Relaxed structures from a DFT study of interstitial N at the coherent twin boundary on (111) in Ag (Fm-3m)

They can include metastable forms, forms that only their symmetry keeps from distorting, and reference structures, such as a clean host or a free molecule. Many lattices were held, and may come from another functional. Learned potentials proposed many of the starting structures, and made any amorphous part.

A periodic cell with the fault and a point defect at one site (168 Ag and 1 N atoms), relaxed in r2SCAN:
169
Lattice="8.7106 -5.0291 0 0 10.0582 0 0 0 33.2291" pbc="T T T"
N 0 0 1.689
Ag 5.822 -3.362 2.37
Ag 4.416 -0.868 2.366
Ag 7.254 -0.771 2.366
Ag 5.751 1.638 2.366
Ag 2.889 1.668 2.37
Ag 4.295 4.161 2.366
Ag 1.457 4.258 2.366
Ag 0 6.722 2.37
Ag 2.96 6.667 2.366
Ag 1.665 -0.961 2.481
Ag 0 1.922 2.481
Ag 7.046 4.068 2.481
Ag 7.256 -4.189 4.778
Ag 2.957 -1.708 4.805
Ag 5.833 -1.681 4.753
Ag 1.455 0.84 4.778
Ag 4.339 0.818 4.753
Ag 7.25 0.862 4.753
Ag 2.878 3.348 4.753
Ag 5.754 3.321 4.805
Ag 0 3.414 4.805
Ag 4.372 5.847 4.753
Ag 1.461 5.891 4.753
Ag 0 8.378 4.778
Ag 4.372 -2.524 7.143
Ag 7.263 -2.511 7.14
Ag 0 0 7.133
Ag 2.905 -0.005 7.14
Ag 5.807 0 7.123
Ag 1.448 2.518 7.14
Ag 4.34 2.505 7.143
Ag 7.254 2.516 7.14
Ag 0 5.047 7.143
Ag 2.904 5.029 7.123
Ag 5.806 5.024 7.14
Ag 1.457 7.545 7.14
Ag 7.26 -4.192 9.503
Ag 2.904 -1.677 9.504
Ag 5.81 -1.675 9.506
Ag 1.451 0.837 9.503
Ag 4.356 0.835 9.506
Ag 7.256 0.839 9.506
Ag 0 3.353 9.504
Ag 2.901 3.354 9.506
Ag 5.807 3.352 9.504
Ag 1.455 5.868 9.506
Ag 4.355 5.864 9.506
Ag 0 8.383 9.503
Ag 5.809 -3.354 11.87
Ag 1.451 -0.838 11.868
Ag 4.355 -0.84 11.869
Ag 7.261 -0.838 11.869
Ag 0 1.675 11.868
Ag 2.902 1.675 11.87
Ag 5.806 1.677 11.869
Ag 1.45 4.191 11.869
Ag 4.356 4.189 11.869
Ag 7.26 4.191 11.868
Ag 0 6.708 11.87
Ag 2.905 6.706 11.869
Ag 4.356 -2.515 14.239
Ag 7.26 -2.515 14.234
Ag 0 0 14.237
Ag 2.903 -0.001 14.234
Ag 5.807 0 14.231
Ag 1.451 2.514 14.234
Ag 4.355 2.514 14.239
Ag 7.259 2.515 14.234
Ag 0 5.029 14.239
Ag 2.904 5.029 14.231
Ag 5.808 5.028 14.234
Ag 1.453 7.544 14.234
Ag 7.259 -4.191 16.599
Ag 2.9 -1.675 16.601
Ag 5.809 -1.675 16.599
Ag 1.452 0.838 16.599
Ag 4.356 0.835 16.599
Ag 7.256 0.839 16.599
Ag 0 3.348 16.601
Ag 2.902 3.354 16.599
Ag 5.811 3.355 16.601
Ag 1.455 5.868 16.599
Ag 4.355 5.864 16.599
Ag 0 8.382 16.599
Ag 5.808 -3.353 18.964
Ag 1.452 -0.838 18.966
Ag 4.356 -0.839 18.966
Ag 7.259 -0.837 18.966
Ag 0 1.676 18.966
Ag 2.903 1.676 18.964
Ag 5.807 1.676 18.966
Ag 1.452 4.192 18.966
Ag 4.355 4.19 18.966
Ag 7.259 4.191 18.966
Ag 0 6.706 18.964
Ag 2.905 6.705 18.966
Ag 4.355 -2.515 21.334
Ag 7.259 -2.515 21.329
Ag 0 0 21.329
Ag 2.904 0 21.329
Ag 5.807 0 21.331
Ag 1.452 2.514 21.329
Ag 4.356 2.514 21.334
Ag 7.259 2.514 21.329
Ag 0 5.029 21.334
Ag 2.904 5.029 21.331
Ag 5.807 5.029 21.329
Ag 1.452 7.544 21.329
Ag 7.258 -4.191 23.697
Ag 2.899 -1.674 23.699
Ag 5.806 -1.674 23.701
Ag 1.453 0.838 23.697
Ag 4.358 0.837 23.701
Ag 7.257 0.836 23.701
Ag 0 3.348 23.699
Ag 2.905 3.355 23.701
Ag 5.812 3.355 23.699
Ag 1.454 5.865 23.701
Ag 4.353 5.867 23.701
Ag 0 8.381 23.697
Ag 4.346 -2.509 26.069
Ag 7.253 -2.513 26.067
Ag 0 0 26.06
Ag 2.908 0.004 26.067
Ag 5.807 0 26.084
Ag 1.458 2.516 26.067
Ag 4.365 2.52 26.069
Ag 7.261 2.508 26.067
Ag 0 5.017 26.069
Ag 2.904 5.029 26.084
Ag 5.803 5.034 26.067
Ag 1.45 7.537 26.067
Ag 5.786 -3.341 28.423
Ag 1.457 -0.841 28.409
Ag 0 1.682 28.409
Ag 2.925 1.688 28.423
Ag 7.254 4.188 28.409
Ag 0 6.681 28.423
Ag 4.35 -0.833 28.453
Ag 7.257 -0.846 28.453
Ag 5.815 1.678 28.453
Ag 1.454 4.183 28.453
Ag 4.361 4.196 28.453
Ag 2.896 6.707 28.453
Ag 7.219 -4.168 30.727
Ag 1.492 0.861 30.727
Ag 0 8.335 30.727
Ag 2.897 -1.673 30.823
Ag 5.797 -1.672 30.824
Ag 4.364 0.844 30.824
Ag 7.26 0.827 30.824
Ag 0 3.344 30.823
Ag 2.914 3.357 30.824
Ag 5.814 3.357 30.823
Ag 1.451 5.856 30.824
Ag 4.347 5.874 30.824
Ag 0 0 32.855
Ag 4.367 -2.521 33.209
Ag 7.259 -2.503 33.194
Ag 2.915 -0.006 33.194
Ag 5.807 0 33.202
Ag 1.452 2.527 33.194
Ag 4.344 2.508 33.209
Ag 7.249 2.508 33.194
Ag 0 5.042 33.209
Ag 2.904 5.029 33.202
Ag 5.797 5.023 33.194
Ag 1.462 7.537 33.194
